First-principles data

orthorhombic Hf0.5Zr0.5O2 sandwiched between two TiN(111) electrodes with 5.6 extra O/nm², N atom (bonded to 5 Ti at 2.05 to 2.16 Å and 1 La at 2.42 Å; bonded to the added La; 1.1 Å into the electrode from the electrode's outer plane that the polarization points towards) at La on Ti's site (0.3 Å outside the electrode's outer plane that the polarization points towards) in a stack by PBEsol ΔSCF on r2SCAN geometries (remark: atoms' shifts narrowly missed their lab check; one small model of the interface; the oxide has a head-to-head domain wall) → N 1s BE (vs. EF, calibrated to one measured line) 397.37 eV, N 1s core-electron binding energy (CEBE) minus its mean inside the electrode without the defect 0.13 eV, N 1s core-level shift in the initial-state approximation, relative to the average for atoms inside the electrode in the absence of the defect 0.07 eV, final-state contribution to the N 1s core-level shift relative to the mean line inside the electrode without the defect 0.06 eV
diffusive transport of palladium in the bulk of ruthenium by DFT-PBEsol (remark: the same calculation in r2SCAN missed its lab check) → ΔE_sub of Pd relative to the most stable Pd state there 0.00 eV, substitutional palladium–ruthenium vacancy pair energy relative to the most stable palladium state there 2.83 eV
theta-Al2O3 (C2/m), F on O's site next to Mg on Al's site, charge -1, spin 1/2, on the O site with 3 Al at a mean 1.83 Å and the Al site with 6 O at a mean 1.93 Å, about C1 symmetry, nucleus: F with 2 Al at 1.85 to 1.89 Å and 1 Mg at 2.14 Å, part of the defect, 1.89 Å from the atom with the most spin by DFT-HSE06 (remark: this charge is never the stable one; in a test radical the isotropic part was over 25% off the all-electron value) → isotropic part of the fluorine-19 hyperfine coupling 1118 MHz, ¹⁹F dipolar hyperfine coupling T (A∥ = A_iso + 2T) 54.0 MHz
the aqueous equilibrium [Y(C2H5O7P2)(H2O)6] ⇌ [Y(C2H4O7P2)(H2O)4]⁻ + 2 H2O + H⁺, ligand, in any protonation state: 1-hydroxyethane-1,1-diphosphonate by ωB97M-V/SMD//B3LYP-D4 with no outer waters and a literature proton hydration energy (remark: this method missed its lab check; the method's mean absolute error on like measurements is 4.1 log units) → acid dissociation constant (pKa) at 25 °C 5.6, ΔG°_rxn(25 °C) 31.9 kJ/mol